Calculated properties

[r2SCAN on r2SCAN+rVV10 geometries] hydroxylated monoclinic ZrO2(-111), with 4.5 bridging OH per nm², Cl atom (bonded to Ta, and to Zr of the surface) of intact adsorbed TaCl5, coverage 0.75 per nm² (remark: a bond of the surface opens): Bader effective charge of chlorine in the ground state = -0.66 e, final-state Bader charge of Cl, including the core-hole charge = 0.02 e, increase in the adsorbate's Bader electron population with the core hole (an overestimate of the charge transfer) = 0.16
[PBEsol ΔSCF on HSE06 geometries] amorphous HfO2 on amorphous InGaZn4O7, In atom (bonded to 4 O at 2.15 to 2.28 Å; 1.9 Å from the defect's centre; 4.1 Å into the amorphous InGaZn4O7 from the interface) at an O vacancy (charge 0; 5.5 Å into the amorphous InGaZn4O7 from the interface) in a stack (remark: atoms' shifts narrowly missed their lab check; one small model of the interface): ΔE_B(In 3d) relative to the same atom in the defect-free system = -0.08 eV, initial-state component of the In 3d CLS vs. the same atom in the defect-free cell = 0.34 eV, ΔE_B^final(In 3d), screening term only, vs. the same atom without the defect = -0.42 eV
[r2SCAN+rVV10] a single Ta adatom on Cu(100) under 1.5% of biaxial tension (remark: this method missed its lab check on metal adatoms; functionals disagree on its spin): adatom adsorption energy, E_ads = E(slab+atom) − E(slab) − E(atom) = -4.633 eV
[HSE06] hafnium oxide HfO₂ in Pca2₁, Ti_Hf-Sc_Hf, charge 0, spin 1/2, about C1 symmetry, nucleus: O with 3 Hf at 2.02 to 2.20 Å, 2.59 Å from the atom with the most spin (remark: a lower, rearranged state exists; the electron may be partly the host's own): isotropic ¹⁷O HFCC = -12.4 MHz, A_dip(¹⁷O) (A∥ = A_iso + 2A_dip) = -11.7 MHz, oxygen-17 quadrupole coupling constant (QCC) = 2.00 MHz, EFG asymmetry parameter η = 0.52, local spin population from Voronoi analysis = 0.066 electrons, net s-electron spin within the atom's projector augmented-wave sphere = 0.002 electrons
[LAK on r2SCAN geometries] a-InGaZnO (In:Ga:Zn = 3:1:1), O atom (bonded to 2 In and 1 Ga; 2.81 Å from the defect) at an O vacancy with one H 2.8 Å away (charge -1; as H on metal; the missing O was bonded to 3 In; the metals nearest to the vacant site are In at 1.6 Å, In at 1.8 Å, In at 2.3 Å, In at 3.2 Å and Ga at 3.6 Å) (remark: such values missed their lab check; a learned potential made the glass; it may ionize in a larger cell; metals trap two of the electrons, and in HSE06 such forms are almost never as stable as charge +1): ¹⁷O NMR quadrupolar coupling parameter C_Q = 3.70 MHz
[binary-encounter-Bethe (BEB) theory on G0W0 levels//ωB97X-D3(BJ)] gaseous Mg(OH)(OiPr), name: hydroxo(isopropoxo)magnesium (remark: not checked against measurements): Maxwellian-averaged ionization rate coefficient at an electron temperature of 2 eV = 3.7e-16 m³/s, Maxwellian-averaged ionization rate coefficient at an electron temperature of 3 eV = 3.1e-15 m³/s, Maxwellian-averaged ionization rate coefficient at an electron temperature of 5 eV = 2e-14 m³/s, Maxwellian-averaged ionization rate coefficient at an electron temperature of 10 eV = 1.1e-13 m³/s
[LDA] polar orthorhombic (Pca21) ZrO₂ with Ga on 6.25% of the cation sites and compensating vacancies on 1.56% of the O sites, (111) film, in-plane biaxial strain +1%, a single quasi-random Zr₃₀Ga₂O₆₃ configuration, best (lowest) unconstrained path found for reversing P in 32 f.u. (remark: not checked against measurements): energy barrier for polarization reversal = 27.5 meV per formula unit
[PBEsol ΔSCF on r2SCAN+rVV10 geometries] a-SiO₂ with OH coverage of 4.1 nm⁻², C atom (in C4H11OSi; bonded to 3 H and Si; one of 2 alike) of the adsorbed product of the step O-H* + SiMe3(OEt) → O-SiMe2(OEt)* + CH4, surface concentration Γ = 0.69 nm⁻² (remark: not checked against measurements; one small patch, and a learned potential made the glass; the surface is metastable, as it has a lower form; the product may have lower forms): core-level C 1s binding-energy shift (relative to C bonded to 3 H and Si in gaseous SiMe3(OEt)) = 0.05 eV
[PBE0-D3(BJ)//ωB97X-D3(BJ)] gas-phase abstraction Pt(acac)2 + Cl → Pt(CH₃C(O)CHC(CH₂)O)(acac) + HCl, acac: acetylacetonate (remark: the same calculation in ωB97M-V missed its lab check on transition metals' reaction enthalpies): H(products) − H(reactants) at 298 K = -44.7 kJ/mol
[r2SCAN] titanium silicide TiSi in Pnma, unsupported (010) film with a thickness of 0.91 nm, made, 5-atomic-layer film with current flowing along [100] at 300 K (remark: not checked against measurements; very sensitive to the Fermi level): ballistic-limit G/W = 1.39 G₀/nm, area-normalized ballistic conductance = 0.119 ×10¹⁵ S/m², ballistic conductance per unit area normalised by its bulk value = 0.498, σ/σ_bulk (same constant τ) = 0.232
[r2SCAN] Mo in Im3̄m, interstitial O paired with Si substituting for Mo, supercell with 108 lattice sites (remark: not checked against measurements; the interaction reaches far, so further shells and periodic images may matter): maximum binding energy among the configurations examined (attraction positive) = 0.871 eV
[PBEsol + Kubo-Greenwood] CoAl intermetallic in Pm3̄m, disorder due to antisite defects, Bragg–Williams S = 0.91 (1 perfect order, 0 complete disorder), ferromagnetic initial moments, no thermal vibrations, orientationally averaged, spin-up and spin-down channels conducting in parallel (remark: not checked against measurements; spin mixing could raise it; from only two cells; a cell was relaxed with other moments than it ended with): residual electrical resistivity = 114 micro-ohm cm
[r2SCAN] a Ga vacancy near the interface of SiO2 on the polar faces of GaN, 1.2 Å into the GaN from interface 2, the N face, (000-1), of GaN against SiO2, at a site bonded to 4 N, Fermi level at the VBM of GaN, against α-Ga (remark: one site in one model; includes a wider rearrangement of the stack; not converged with the cell's size; not checked against measurements): E_form(q = +3) = 3.23 eV, E_form(q = +2) = 3.67 eV, E_form(q = +1) = 4.52 eV, E_form(q = 0) = 5.54 eV
[PBE0-D3(BJ)//ωB97X-D3(BJ)] intermediate minimum on the potential energy surface for the gas-phase ligand exchange ScBr₃ + In(CH₃)₃ → Sc(CH₃)Br₂ + In(CH₃)₂Br, S = 0, new bonds formed and old bonds not yet broken (remark: not checked against measurements): ΔH_298 with respect to the isolated reactants = -135.5 kJ/mol
[LAK on r2SCAN geometries] a-InGaZnO (In:Ga:Zn = 1:4:1), O atom (bonded to 3 Ga and 1 Zn at 1.87 to 2.12 Å), defect-free, melt-quenched sample 5 (remark: such values missed their lab check; a learned potential made the glass): ¹⁷O NMR quadrupolar coupling parameter C_Q = -2.96 MHz
[harmonic transition-state theory on optB88-vdW//rev-vdW-DF2] SiH₃CH₃(ads) → SiH₂CH₃(ads) + H(ads) on NbSi₂(101̄2) (Si termination, Nb precoverage 16.9 nm⁻²), 1.53 nm² of surface per periodic cell (remark: the same calculation in rev-vdW-DF2 missed its lab check on clean surfaces' barriers; the surface itself rearranges; the layer rearranges into a lower form than its reference; an adsorbed state may be short-lived; the layer is metastable; no saddle, as the path falls straight to the products; may be too fast, as any rise to the separated fragments isn't counted): log10(k_rev/s⁻¹) at 300 °C, per site at unit coverages = 4.4
[r2SCAN-D4/SMD//B3LYP-D4] aqueous cleavage of the Si-O bond of Si(OSiH3)2(O⁻)-OSiH3 (a cluster model of SiO2 in an alkali) by water (helped by H3PO4), 1 M etchant, 3 more waters treated explicitly, associative channel (remark: this method missed its lab check; in ωB97M-V/SMD it lies below a neighboring minimum, so is no barrier from that side): ΔG‡(TS1) vs. separated reactants (Si–O formation, 25 °C) = -5.4 kJ/mol, Gibbs free energy of TS3 (H transfer) relative to the separated reactants at 25 °C = -9.8 kJ/mol
[HSE06 on r2SCAN geometries] cubic BN (F-43m) with Si on 6.25% of the B sites (5.3×10²¹ cm⁻³), periodic array of neutral dopants, at the undoped r2SCAN lattice, no spin-orbit coupling (remark: not checked against measurements): number of free electrons donated by each dopant atom = 1, computed undoped host band gap = 5.787 eV
[r2SCAN] 4H-SiC, V_C-N_C, hk configuration on the C sublattice, M = 0 μB (q = +3) and 1 μB (q = +2), metastable geometry in the +2 charge state (remark: the pair isn't bound at some charges; such barriers missed their lab check, and real ones can be far lower): Marcus barrier for electron capture in charge state +3 = 0.82 eV, classical h⁺ capture barrier (CCD curve crossing, q_initial = +2) = 0.01 eV, Marcus barrier height for hole trapping at the defect with charge +2 = 0.01 eV
[r2SCAN on HSE06 geometries] sapphire (Al₂O₃), Mg_Al-C_Al, charge -1, spin 1/2, about C1 symmetry, nucleus: O with 1 C at 1.40 Å and 3 Al at 1.93 to 2.23 Å, 1.4 Å from the atom with the most spin (remark: in a test radical the isotropic part was over 25% off the all-electron value): isotropic ¹⁷O HFCC = -43.3 MHz, A_dip(¹⁷O) (A∥ = A_iso + 2A_dip) = -12.2 MHz
[LAK on r2SCAN geometries] amorphous InGaO_x (In/Ga = 1/1), O atom (bonded to 1 In and 2 Ga; to 2 In and 2 Ga without the defect; 2.60 Å from the defect) at an O vacancy (charge +2; the missing O was bonded to 3 In and 1 Ga; nearest metals In at 2.1 Å, Ga at 2.2 Å, In at 2.3 Å, In at 2.6 Å and Ga at 3.4 Å) (remark: such values missed their lab check; a learned potential made the glass): ¹⁷O NMR quadrupolar coupling parameter C_Q = 4.57 MHz
[harmonic transition-state theory on RPBE//rev-vdW-DF2] AlCl₂* + CuI* → AlCl₂I* + Cu* on Al/Cu-terminated θ-CuAl₂(101) (remark: the saddle is only one stage's, and another may be higher; DFT didn't follow the whole path): log10 of the forward reaction rate per site in s⁻¹ at unit coverages and 200 °C = 9.8, log10 of the forward reaction rate per site in s⁻¹ at unit coverages and 300 °C = 10.1, log10 of the forward reaction rate per site in s⁻¹ at unit coverages and 400 °C = 10.3, log10(k_rev/s⁻¹) at 300 °C, per site at unit coverages = 10.7
[binary-encounter-Bethe (BEB) theory on G0W0 levels//ωB97X-D3(BJ)] gaseous PO2Br, name: bromodioxophosphorus (remark: this method missed its lab check): peak electron-impact TICS = 9.09 Å²
[CCSD(T)//ωB97X-D3(BJ)] gas-phase dissociation SnMe3(iPr) → SnMe3 + iPr (remark: not checked against measurements): bond cleavage energy at 0 K = 2.74 eV